Calculated properties

We ran DD-PBE0 on HSE06 geometries on an oxygen substitutional on nitrogen paired with a germanium substitutional on aluminum in wurtzite aluminum nitride (P6_3mc, no. 186) (charge -1, spin 1/2, about C1 symmetry, nucleus: Al with 4 N at 1.88 to 1.90 Å, 5.15 Å from the atom with the most spin) (remark: this charge is never the stable one; the isotropic part lacks core polarization) and found that its isotropic hyperfine parameter a for ²⁷Al is 16.0 MHz and its ²⁷Al anisotropic hyperfine constant b (A∥ = a + 2b) is 0.96 MHz.